r2SCAN+rVV10 and r2SCAN predicts that ZnGa2TeSe3 in P1 (remark: signs depend on the cell's orientation) has a piezoelectric stress constant (e31) of -0.01 C/m², a piezoelectric stress constant (e32) of 0.02 C/m², a piezoelectric stress constant (e33) of 0.00 C/m², a piezoelectric stress constant (e34) of 0.01 C/m², a piezoelectric stress constant (e35) of 0.04 C/m² and a piezoelectric stress constant (e36) of -0.09 C/m².

r2SCAN+U and HSE06 predicts that ZnFeTiP3O12 in R3c (remark: signs depend on the cell's orientation) has a piezoelectric stress constant (e15) of -0.01 C/m², a piezoelectric stress constant (e22) of 0.00 C/m², a piezoelectric stress constant (e31) of 0.00 C/m² and a piezoelectric stress constant (e33) of -0.21 C/m².

r2SCAN predicts that Ga5P3Se3 in Pmm2 (remark: signs depend on the cell's orientation) has a piezoelectric stress constant (e15) of 0.21 C/m², a piezoelectric stress constant (e24) of 0.14 C/m², a piezoelectric stress constant (e31) of 0.14 C/m², a piezoelectric stress constant (e32) of 0.06 C/m² and a piezoelectric stress constant (e33) of 0.04 C/m².

r2SCAN predicts that Zn4B6O12Te in I-43m (remark: signs depend on the cell's orientation) has a piezoelectric stress constant (e14) of -0.04 C/m².

r2SCAN predicts that GaNdBaO4 in P212121 (remark: signs depend on the cell's orientation) has a piezoelectric stress constant (e14) of 0.01 C/m², a piezoelectric stress constant (e25) of -0.02 C/m² and a piezoelectric stress constant (e36) of 0.11 C/m².

r2SCAN gives MoCa3N4 in Pmn21 (remark: signs depend on the cell's orientation) a piezoelectric stress constant (e15) of 0.24 C/m², a piezoelectric stress constant (e24) of 0.22 C/m², a piezoelectric stress constant (e31) of 0.47 C/m², a piezoelectric stress constant (e32) of 0.45 C/m² and a piezoelectric stress constant (e33) of -1.54 C/m².

r2SCAN predicts that AgLa3SiS7 in P63 (remark: signs depend on the cell's orientation) has a piezoelectric stress constant (e14) of -0.12 C/m², a piezoelectric stress constant (e15) of -0.22 C/m², a piezoelectric stress constant (e31) of -0.36 C/m² and a piezoelectric stress constant (e33) of 0.39 C/m².

r2SCAN gives Dy4Na5Si4O16F in I-4 (remark: signs depend on the cell's orientation) a piezoelectric stress constant (e14) of -0.06 C/m², a piezoelectric stress constant (e15) of -0.01 C/m², a piezoelectric stress constant (e31) of -0.29 C/m² and a piezoelectric stress constant (e36) of -0.14 C/m².

r2SCAN+U and HSE06 gives V2ScO6 in Cm (remark: signs depend on the cell's orientation) a piezoelectric stress constant (e11) of 0.54 C/m², a piezoelectric stress constant (e12) of -0.01 C/m², a piezoelectric stress constant (e13) of 0.11 C/m², a piezoelectric stress constant (e15) of 0.87 C/m², a piezoelectric stress constant (e24) of 1.19 C/m² and a piezoelectric stress constant (e26) of 1.70 C/m².

r2SCAN and HSE06 gives AlNiSm3S7 in P63 (remark: signs depend on the cell's orientation) a piezoelectric stress constant (e14) of -0.03 C/m², a piezoelectric stress constant (e15) of 0.11 C/m², a piezoelectric stress constant (e31) of 0.07 C/m² and a piezoelectric stress constant (e33) of -0.98 C/m².

r2SCAN+rVV10 and r2SCAN predicts that CaB2N2H10 (calcium amidoborane) in C2 (remark: signs depend on the cell's orientation) has a piezoelectric stress constant (e34) of 0.08 C/m² and a piezoelectric stress constant (e36) of 0.13 C/m².

r2SCAN+rVV10 and r2SCAN gives ordered CdSe0.5S0.5 in P-4m2 (remark: signs depend on the cell's orientation) a piezoelectric stress constant (e15) of 0.27 C/m² and a piezoelectric stress constant (e31) of 0.28 C/m².

r2SCAN+rVV10 and r2SCAN gives CaLaAsSe in R3m (remark: signs depend on the cell's orientation) a piezoelectric stress constant (e15) of -0.10 C/m², a piezoelectric stress constant (e22) of 0.08 C/m², a piezoelectric stress constant (e31) of 0.04 C/m² and a piezoelectric stress constant (e33) of 0.01 C/m².

r2SCAN predicts that ordered Ga0.25Al0.75P in P-43m (remark: signs depend on the cell's orientation) has a piezoelectric stress constant (e14) of -0.03 C/m².

r2SCAN+rVV10 and r2SCAN gives CaGeTe2 in Pm (remark: signs depend on the cell's orientation) a piezoelectric stress constant (e31) of 0.15 C/m², a piezoelectric stress constant (e32) of 0.30 C/m², a piezoelectric stress constant (e33) of 0.26 C/m² and a piezoelectric stress constant (e35) of -0.04 C/m².

r2SCAN+U and PBEsol+U predicts that GaNi2S3 in Cc (remark: signs depend on the cell's orientation) has a piezoelectric stress constant (e11) of -0.44 C/m², a piezoelectric stress constant (e12) of 0.13 C/m², a piezoelectric stress constant (e13) of 0.40 C/m², a piezoelectric stress constant (e15) of 0.06 C/m², a piezoelectric stress constant (e24) of -0.09 C/m² and a piezoelectric stress constant (e26) of 0.32 C/m².